Simulation summary

HSE06 run on TiZrSi2O8 [No. 51], 2:2 superlattice finished: average bond length from Ti to its 8 closest atoms = 2.122 angstrom